Calculated properties

Within DD-r2SCAN, F_i in m-hafnium oxide (net spin 1 μB at charge 0 and 0 μB at charge -1, in a metastable form at charge 0) (remark: such barriers missed their lab check, and real ones can be far lower) is found to have a height of the crossing point above the initial-state minimum in the configuration coordinate diagram, electron capture at q = 0 of 1.42 eV and a Marcus barrier height for electron trapping at the defect with charge 0 of 1.67 eV.

A Zn atom (bonded to 4 O; 3.53 Å from the defect) at interstitial H (charge -1; as a hydroxyl; nearest metals Zn at 2.3 Å, Zn at 2.4 Å, Ga at 2.5 Å, Zn at 2.5 Å and Zn at 2.6 Å) in amorphous GaZnO_x (Ga/Zn = 1/5) was studied in HSE06 on r2SCAN geometries (remark: such values missed their lab check; a learned potential made the glass; it may ionize in a larger cell; metals trap two of the electrons, and in HSE06 such forms are almost never as stable as charge +1; includes a lasting rearrangement of the glass), where its ⁶⁷Zn NQCC (C_Q) equals -16.6 MHz.

Within optB88-vdW//rev-vdW-DF2, the reaction CCH2CH2C* + O* → CCH2CHC* + OH* on Ir(111) (remark: the same calculation in rev-vdW-DF2 missed its lab check) is found to have an activation energy relative to the separately adsorbed reactants of 1.72 eV.

the O-site Cl dopant in amorphous InGaZnO (In/Ga/Zn = 1/3/6) (at an O site originally bonded to Ga at 1.82 Å, Ga at 1.83 Å, Zn at 1.98 Å) was studied in r2SCAN (remark: a learned potential made the glass; not checked against measurements; one site in one model; the ion has left its site, so it's more like an interstitial near a neutral vacancy), where its trap depth Ec − Et (+/-) equals -0.14 eV.

a Si dangling bond (backed by three Si) near the interface of HfO2 on Si(001) (0.6 Å into the Si from interface 1, the upper (001) face of Si against HfO2, total charge 0, reaction: Si• + H2 → Si-H + H) was studied in HSE06 + transition-state theory with a kT/h prefactor (remark: one path at one site in one model; the released atom ends up bonded, not free; this method missed its lab check), where its log10 of the ZPE-corrected forward rate constant in s⁻¹ at 125 °C equals 1.9, its log10 of the ZPE-corrected forward rate constant in s⁻¹ at 400 °C equals 6.6, its decadic logarithm of the ZPVE-corrected rate constant of the reverse reaction in s⁻¹ at 125 °C equals 5.1 and its decadic logarithm of the ZPVE-corrected rate constant of the reverse reaction in s⁻¹ at 400 °C equals 8.5.

the gas-phase oxidative addition CuI + SiH2Cl2 → CuH(SiHCl2)I was studied in PBE0-D3(BJ)//ωB97X-D3(BJ) (remark: the same calculation in ωB97M-V missed its lab check on transition metals' reaction enthalpies; a species has a lower, rearranged form; a species is a high-lying triplet, not what would really form), where its ΔH of reaction at 298 K equals 168.8 kJ mol⁻¹.

a pair of neutral B and Ne atoms in vacuum (lowest electronic state found) was studied in scalar-relativistic r2SCAN, where its E_HOMO at R = 2 Å equals -4.28 eV, its E_HOMO at R = 2.2 Å equals -4.38 eV, its E_HOMO at R = 2.4 Å equals -4.46 eV and its E_HOMO at R = 2.6 Å equals -4.51 eV.

Within r2SCAN+rVV10, GaMe3 adsorbed on Ru(0001), with a full layer of H in fcc hollows (coverage 0.99 per nm², intact) is found to have a net Bader charge of the adsorbate of -0.02 e and an adsorption-induced work function change of -0.05 eV.

Within ωB97M(2)//PBE0-D3(BJ), the gas-phase reaction [B(iBu)3]2 → 2 B(iBu)3 (remark: not checked against measurements; the dimer is a loose pair) is found to have a ΔH_diss(298 K) of 26.5 kJ mol⁻¹.

An O atom (bonded to 1 In, 1 Ga and 1 Zn; 3.43 Å from the defect) at interstitial H (charge -1; as a hydroxyl; nearest metals Ga at 2.5 Å, Ga at 2.6 Å, Ga at 2.6 Å, In at 2.9 Å and In at 2.9 Å) in amorphous In-Ga-Zn oxide (In:Ga:Zn = 2:3:1) was studied in r2SCAN (remark: such values missed their lab check; a learned potential made the glass; it may ionize in a larger cell; metals trap two of the electrons, and in HSE06 such forms are almost never as stable as charge +1), where its ¹⁷O C_Q equals 4.95 MHz and its EFG asymmetry parameter η equals 0.52.

Within HSE06 on r2SCAN+rVV10 geometries, wurtzite ZnO doped with 25% Mg on the cation sites, with the dopants aligned in continuous columns along the c axis (stress-free, Zn36Mg12O48 cell, lowest unconstrained path found for polarization reversal in 48 formula units) (remark: not checked against measurements) is found to have a barrier height for polarization switching of 51.9 meV per formula unit.

Within PBEsol, wurtzite AlN with Sc on 33.3% of the cation sites ((0001) film at 0% biaxial strain, one quasi-random Al32Sc16N48 cell, single domain) (remark: not checked against measurements) is found to have an elastic stiffness C11 of 297 GPa, an elastic stiffness C12 of 149 GPa, an elastic stiffness C13 of 133 GPa, an elastic stiffness C33 of 185 GPa and an elastic stiffness C44 of 98 GPa.

Within RPBE//r2SCAN+rVV10, the ligand transfer O* + TiF4 → O-TiF3* + F*, which hands F to a top Si atom (originally bonded to 4 O) on amorphous SiO2 with 1.4 free OH per nm² (1.45 nm² cell) (remark: not checked against measurements; one patch of a glass that a learned potential made; the site is in a strained three-membered ring; the surface is metastable, as it has a lower form) is found to have an adsorption energy before reaction (negative if bound) of -0.02 eV and a reaction energy with the separated reactants as the zero of energy of -0.85 eV.

Within r2SCAN, an O atom (neighbours Ga at 1.87 Å (which has 4 O), In at 2.08 Å (5 O), In at 2.48 Å (6 O)) in amorphous In-Ga-Zn-O (In:Ga:Zn = 1:3:2) (defect-free, quenched sample 1) (remark: not checked against measurements; a learned potential made the glass) is found to have an initial-state O 1s binding energy relative to the average for oxygen in the defect-free film of -0.54 eV.

Within ωB97M-V//PBE0-D3(BJ), the gas-phase reaction BCl3 → BCl2 + Cl (remark: not checked against measurements) is found to have a molar reaction enthalpy at 298 K of 503.8 kJ mol⁻¹.

Within HSE06, the C_i-C_i associate in diamond (carbon) (charge -1, spin 1/2, about C1 symmetry, nucleus: C with 3 C at 1.49 to 1.54 Å, with the most spin) is found to have a ¹³C hyperfine tensor eigenvalue with the smallest absolute value of 208 MHz, a ¹³C hyperfine principal value A2 (intermediate in magnitude) of 210 MHz, a largest-magnitude principal value of the ¹³C hyperfine tensor of 321 MHz and a core-polarization contribution to the ¹³C isotropic hyperfine coupling constant of -40.9 MHz.